Computed values

Compound  Space group  System  Functional  Remark  Result
(10-10) face of AlN whose topmost Al atoms each carry one NH2 and whose topmost N atoms each carry one H  -  band of the rock of NH2 bonded to Al and Hf (mixed with the antisymmetric Al-N stretch of NH bonded to three Al; one mode per cell) at the reacting site after the step N-H* + N-Hf(NH2)3* → (N)2Hf(NH2)2* + NH3 (earlier: HfCl4 binds at N-H and loses Cl as HCl, then NH3 replaces the grafted group's Cl with NH2, releasing HCl (three times)), simulation cell of 0.9 nm²  r²SCAN+rVV10  not checked against measurements; the product may have lower forms  IR intensity per cell with the field normal to the surface 0.0 km/mol
amorphous In-Zn oxide (In:Zn = 1:2)  -  O atom (neighbours Zn at 1.92 Å (which has 4 O), Zn at 1.95 Å (4 O), In at 2.09 Å (6 O); 3.96 Å from the defect) at an O vacancy (charge 0; the missing O was bonded to 2 In and 2 Zn; nearest metals In at 1.5 Å, Zn at 1.9 Å, In at 2.6 Å, Zn at 3.0 Å and Zn at 3.0 Å), 1 eV broadening, energy scale calibrated to ZnO's measured peak  r²SCAN with half a core hole  such values missed their lab check; a learned potential made the glass  photon energy of the 5th of 5 absorption maxima at the oxygen K edge 543.5 eV
sinoite (Si2N2O)  -  F on the O site adjacent to Al on the Si site, charge -1, spin 1/2, about C1 symmetry, nucleus: F with 1 Al at 1.84 Å and 1 Si at 1.93 Å, part of the defect, 1.93 Å from the atom with the most spin  PBEsol on HSE06 geometries  this charge is never the stable one  Voronoi atomic spin population ρ 0.154 electrons
α-Al2O3  R-3c  Mg on Al's site next to Si on Al's site, charge -1, spin 1/2, about C1 symmetry, nucleus: Mg with 6 O at 1.94 to 2.09 Å, part of the defect, 3.11 Å from the atom with the most spin  DD-PBE0 on HSE06 geometries  this charge is never the stable one; the isotropic part lacks core polarization  isotropic part of the ²⁵Mg hyperfine tensor -0.21 MHz; anisotropic ²⁵Mg hyperfine coupling constant b (A∥ = a + 2b) -0.09 MHz
OH-terminated amorphous InGaZnO4 (6.9 OH nm⁻²)  -  band of the O-H stretch of weakly hydrogen-bonded OH bonded to two Zn (one mode per cell) at the reacting site after the step O-H* + HfCl4 → O-HfCl3* + HCl, simulation cell of 1.2 nm²  DFT-PBEsol  such values missed their lab check in r2SCAN+rVV10; one small patch, and a learned potential made the glass; the product may have lower forms  harm. freq. 3537 1/cm
4H-SiC  -  Ti on the C site, 4H, Ti on the C(h) site, off-center (interstitial–vacancy-like), q = +1, 1 unpaired electron, 1×10²⁰ cm⁻³, no free-carrier scattering, T = 300 K, RTA  r²SCAN + T-matrix and Boltzmann transport  this method missed its lab check on dopants that give free carriers; the defect's scattering is probably a little low; leaves out scattering by the defect's spin or reorientation  frequency below which phonons carry 50% of the heat 2.4 THz; mean free path below which phonons carry 50% of the heat 2200 nm
amorphous ternary oxide containing gallium and zinc in a mole ratio of 1 to 1  -  Ga atom (bonded to 4 O at 1.80 to 1.89 Å), melt-quench model no. 6, without defects  DFT-r2SCAN  such values missed their lab check; a learned potential made the glass  quadrupole interaction constant C_Q of the ⁷¹Ga nucleus 9.1 MHz; asymmetry parameter of the nuclear quadrupole interaction 0.32
thermal ALD of TiSi on Si-terminated TiSi(210) (axes b < c < a) from Ti(N(CH3)2)3Cp, then Si3H8  -  doses: 10 Pa for 2 s then 100 Pa for 10 s, with 5 s purges  a mean-field microkinetic model on r²SCAN+rVV10//rev-vdW-DF2 (worse than guessing on published processes)  this model missed its lab check; the model has no sink for the precursor's carbon, so any that stays limits growth; no growth of TiSi, with solid Si3N4 favoured; that may be false, as this functional puts deposition too far uphill  net Si GPC at 200 °C 0.00 atoms/nm²; net Ti GPC at 200 °C 0.00 atoms/nm²
Si(111)-2×2 with adatoms plus rest atoms, clean  -  C atom (bonded to 3 H and C) of intact adsorbed EtOH, adsorbed at an areal density of 0.65/nm²  r²SCAN on r²SCAN+rVV10 geometries  the real surface's full reconstruction is left out  ground-state Bader charge of C -0.07 e; final-state Bader charge of C, including the core-hole charge -1.10 e; core-hole-induced increase in the adsorbate's Bader electron count (overestimates CT) 0.15
single Co atom adsorbed on the Cu(100) surface at 1/4 ML N coverage  -  -  r²SCAN+rVV10  the adatom is metastable, as it's lower once it enters or rearranges the surface; the added element's arrangement is assumed  distance to the closest N atom at the energetically most favorable site 1.67 Å; height above the topmost atom of the clean surface at the most stable adsorption site 1.21 Å; Bader charge at the preferred adsorption site 0.52 e; abs(ms) of the adatom from Hirshfeld partitioning, lowest-energy adsorption site 1.82 μB
a free-standing (112) film of 8 cation layers cut from tetragonal (P42/nmc) ZrO2  -  indexed on a 3.6 × 3.6 × 5.2 Å cell, in-plane lattice relaxed, with areas as cut, bare  r²SCAN+rVV10  not checked against measurements; the film left that phase as it relaxed, and what it became depends on the search  interlayer separation Δz between cation planes 1 and 2 (plane 1 at the surface, two-face average) 1.792 Å
bare wurtzite ZnO(10-10)  -  surface Zn atom (bonded to 3 O, and to C of the adsorbate; 0.3 Å above the adsorbate-free surface's top heavy atom; one of 2 alike) beside the adsorbed product of the step AlMe2* → AlMe* + Me* (earlier: AlMe3 monomer dissociates at its bond to Me), coverage 0.75 per nm²  r²SCAN on r²SCAN+rVV10 geometries  the product may have lower forms  ground-state Bader charge of Zn 1.06 e; final-state Bader charge of Zn, including the core-hole charge 1.64 e; full span of initial-state Zn 2p3/2 XPS shifts within the set of like atoms (highest − lowest) 0.25 eV
amorphous In-Ga-Zn oxide (In:Ga:Zn = 3:2:1)  -  O atom (bonded to 1 In, 1 Ga and 2 Zn; to 1 Ga and 3 Zn without the defect; 2.42 Å from the defect) at an O vacancy with one H 3.5 Å away (charge -1; as H on metal; the missing O was bonded to 1 Ga and 3 Zn; the metals nearest to the vacant site are Zn at 1.5 Å, Ga at 1.7 Å, Zn at 2.0 Å, In at 3.3 Å and Ga at 3.5 Å)  DFT-r2SCAN  not checked against measurements; a learned potential made the glass; metals trap two of the electrons, and in HSE06 such forms are almost never as stable as charge +1; without the cell's charged background, about 0.2 eV higher per unit of positive charge; with the core hole its sign may differ  O 1s binding energy shift without final-state effects, relative to the O average in the defect-free film -0.32 eV; O 1s binding energy shift in the initial-state approximation, relative to the same atom without the defect 0.00 eV
TaSi2  P6_222  vacancy-mediated Sc diffusion, on the Ta sublattice, in a pair with one Ta vacancy  PBEsol on r²SCAN geometries  not checked against measurements  binding energy of the solute–vacancy pair (positive values mean binding) 0.12 eV
amorphous As2Se3 network  -  reaction As-As + HF → As-F + H-As of one molecule with one As-As bond, d(As–As) = 2.46 Å for a single typical bond, attacked As: 2 Se, 1 As, leaving As: 2 Se, 1 As, at 88/105° to the bond  r²SCAN on r²SCAN+rVV10 geometries  not checked against measurements; a learned potential made the glass  reactant complex energy with respect to the isolated molecule and the empty glass -0.30 eV
INT2 of the aqueous acid hydrolysis of the Si–N bond in the SiF3–NHSi(CH3)3 cluster (SiCN model) with H3O⁺  -  3 further explicit waters, etchant at 1 mol/L, associative path; at this point: adduct  B3LYP-D4/C-PCM  -  Si-N bond distance (bond to the leaving group) 1.821 Å; length of the new Si-O bond 1.706 Å; entering group–reaction centre–leaving group bond angle 121 °